Calculated properties

MACE-MPA-0 (machine-learned potential) predicts that orthorhombic YTaN2O(100) surface (Pnma) (11.4 Å film) has a surface energy of 1.35 J/m².